AlB3As4 (space group P-6m2) by DFT (LDA) -> calculated band-gap energy 0.31 eV
In1 N2 Sc1 (space group P3m1, no. 156), +3.6% biaxial strain in the (0001) plane by DFT-HSE06 -> calculated band-gap energy 1.90 eV
B27 titanium monosilicide, at 6 GPa by PW91 -> calculated band-gap energy 0.00 eV; vs observed: TiSi (Pnma) at ambient pressure: band gap = 0 eV (metallic, no gap)
Ga1 In1 O2 (space group P-6m2, no. 187) by DFT (LDA) -> calculated band-gap energy 0.00 eV
cubic strontium titanium trioxide, -4.5% biaxial strain in the (111) plane by DFT-PBE -> calculated band-gap energy 1.66 eV; vs observed: unstrained SrTiO3 (cubic perovskite, Pm-3m): band gap = 3.2 eV
O6 Si2 Ti1 (space group C222, no. 21) by DFT-PBE (remark: doubtful) -> calculated band-gap energy 4.11 eV
Al2 Ba2 Hg1 O6 (space group R-3m, no. 166) by HSE06@PBE -> calculated band-gap energy 2.53 eV
TiCl3, sheet by DFT (LDA) -> calculated band-gap energy 0.00 eV